When a neutral Rh-on-Nb antisite in tetragonal NbRhPtPd in No. 119 (32-atom cell, from the pure elements) is calculated with DFT-r2SCAN, the E$_{form}$ is 2.17 eV.
We ran DFT-r2SCAN on a neutral interstitial B atom in monoclinic PdCu$_{4}$ in No. 12 (30-atom cell, Pd-rich) and found that its E$_{form}$ is 1.36 eV.
When a neutral In interstitial in monoclinic In$_{5}$NP$_{4}$ in No. 8 (30-atom cell, from the pure elements) is calculated with AM05 (remark: doubtful: it includes the strain energy of another functional's geometry), the E$_{form}$ is 0.53 eV.
When a neutral Nb-on-Ta antisite in tetragonal Ta$_{2}$NbSb in No. 131 (32-atom cell, from the pure elements) is calculated with MS-PBEl (remark: doubtful: it includes the strain energy of another functional's geometry), the E$_{form}$ is -0.28 eV.
We ran PET-MAD-S 1.6 (machine-learned potential) on a neutral Ga vacancy (site 5 of 6) in InGa6As5Sb2 in Imm2 (28-atom cell, from the pure elements) and found that its E$_{form}$ is 2.15 eV.
When a neutral vacancy on the Rb sublattice (8-fold site) in triclinic Rb$_{2}$AgAsS$_{4}$ in No. 2 (32-atom cell, from the pure elements) is calculated with MACE-MPA-0+D3(BJ) (machine-learned potential), the E$_{form}$ is 3.10 eV.
When a neutral B interstitial in LaFeSi2 in P21/m (32-atom cell, from the pure elements) is calculated with MACE-MPA-0 (machine-learned potential), the E$_{form}$ is 1.54 eV.
When a neutral O vacancy (site 4 of 4) in K2Cr2O7 in C2/c (44-atom cell, from the pure elements) is calculated with DFT-HSE06, the E$_{form}$ is 2.12 eV.
When a neutral interstitial Li atom in trigonal Sn$_{3}$Br$_{2}$I$_{4}$ in No. 164 (36-atom cell, from the pure elements) is calculated with DFT-r2SCAN (remark: doubtful: it includes the strain energy of another functional's geometry), the E$_{form}$ is -0.37 eV.
When a neutral vacancy on the Pb sublattice (site 1 of 7) in triclinic Pb$_{7}$SSe$_{2}$Te$_{4}$ in No. 1 (28-atom cell, from the pure elements) is calculated with MACE-MPA-0 (machine-learned potential), the E$_{form}$ is 1.31 eV.
When a neutral vacancy on the Ge sublattice in tetragonal Rb$_{2}$GeCl$_{4}$Br$_{2}$ in No. 139 (36-atom cell, from the pure elements) is calculated with DFT-HSE06 (remark: doubtful: it includes the strain energy of another functional's geometry), the E$_{form}$ is 7.04 eV.
We ran SevenNet-l3i5 (machine-learned potential) on a neutral vacancy on the Sn sublattice (site 2 of 2) in beta-LiSn (24-atom cell, Li-rich) and found that its E$_{form}$ is -0.02 eV.
We ran r2SCAN+D3(BJ) on a neutral S interstitial in triclinic Nb$_{5}$S$_{2}$ in No. 2 (28-atom cell, S-rich) and found that its E$_{form}$ is -0.60 eV.
We ran optB88-vdW on a neutral vacancy on the Ga sublattice (site 2 of 5) in monoclinic Ga$_{5}$Al$_{3}$As$_{6}$Sb$_{2}$ in No. 6 (32-atom cell, from the pure elements) (remark: doubtful: it includes the strain energy of another functional's geometry) and found that its E$_{form}$ is 2.16 eV.
We ran SevenNet-l3i5 (machine-learned potential) on a neutral interstitial H atom in hexagonal Mn$_{6}$Ga$_{5}$ in No. 194 (44-atom cell, Ga-rich) and found that its E$_{form}$ is 0.33 eV.
We ran r2SCAN+D3(BJ) on a neutral vacancy on the Ti sublattice (site 3 of 3) in trigonal Ti$_{3}$S$_{5}$Te in No. 156 (36-atom cell, from the pure elements) and found that its E$_{form}$ is 4.42 eV.